Q: What does rigid-ion Morse (force field) give for anatase-type zirconium(IV) oxide?
A: The energy relative to the Pca21 phase is 48.39 meV per atom.

Task: estimate the WC result for CoAsS (P213) (remark: doubtful: it includes the strain energy of another functional's geometry).
Answer: energy relative to the Pca21 phase 5.29 meV per atom